First-principles data

HSE06 run on Li₂LaAgI₆ (lithium lanthanum silver iodide) (P-3m1, #164) (remark: without LO-TO splitting) finished: highest Γ-point phonon frequency = 309 1/cm